| compound | space group | system | functional | remark | result |
|---|---|---|---|---|---|
| SrAg2Te2 | C2/c, no. 15 | - | HSE06 | - | V/N 32 Å3/atom |
| RuSbP | Pmn21, no. 31 | (100)-oriented surface, 12.1 Å film | GGA-PBEsol | - | surface formation energy 1.5 J/m2 |
| Rb3RhH6 | Fm-3m | - | r²SCAN | - | V/N 16 Å3/atom |
| Ti2NbZn | I4/mmm, no. 139 | (100)-oriented surface, 7.9 Å film | GGA-PBEsol | - | surface formation energy 2.1 J/m2 |
| TiAl3-type Pd3In | - | Pt(In) center, 1 in 8 | BEEF-vdW | doubtful: it includes the strain energy of another functional's geometry | energy of substitution 1.8 eV |
| Ti2TaW2Mo4 | C2/m, no. 12 | - | HSE06 | - | theoretical E_gap 0.0 eV |
| Hf4Ru3Ir | I4/mmm | - | r2SCAN+rVV10 | - | formation energy -0.9 eV per atom |
| Co3PtCu8Al2 | Pm, no. 6 | - | EAM (force field) | - | transverse sound velocity vt of the polycrystalline aggregate 2.006 km s⁻¹; Debye temperature derived from elastic moduli 290.4 K |
| Rb4KF5 | I4/mmm, no. 139 | (100)-oriented surface, 5.9 Å film | r²SCAN | - | electron affinity χ 0.6 eV |
| In6GaN2As5 | R3m, no. 160 | Ga(i)^{×} center, 42-atom cell, from the pure elements | MACE-MPA-0 (machine-learned potential) | - | formation enthalpy -0.4 eV |
| WAs2 | C2/m, no. 12 | Te(W) center, 1 in 12 | HSE06 | - | density of states N(E) averaged over approximately EF ± 0.4 eV 0.293 states/eV per atom |
| cubic CsK2Sb | - | Rb(Cs) center, 1 in 8 | r²SCAN | - | unit cell dimension a 8.633 angstrom; average distance from the dopant site to its 8 nearest neighbors 3.723 angstrom; relative variation of the volume per atom -0.440 % |
| TaIr | I41/amd, no. 141 | (001)-oriented surface, 10.4 Å film | r2SCAN+rVV10 | - | electron work function 4.5 eV |
| Pb3S2Se | P21/m, no. 11 | (010)-oriented surface, 4.2 Å film | HSE06 | - | electron affinity χ 2.9 eV |
| MgP4 | P21/c, no. 14 | Sb(P) center (4-fold site), 1 in 32 | r2SCAN+D3(BJ) | - | theoretical largest spacing between adjacent energy levels near the Fermi level 0.622 eV; theoretical HOMO-LUMO gap 0.622 eV |
| ZrMnIr | C2/m | Re substituting for Mn, 1 in 12 | r²SCAN | - | density of states N(E) averaged over approximately EF ± 0.4 eV 0.764 states/eV per atom; spin polarization around the Fermi energy -0.49 %; net spin magnetic moment per cell 1.77 μ_B; highest spin magnetic moment among all atomic sites 3.100 μ_B |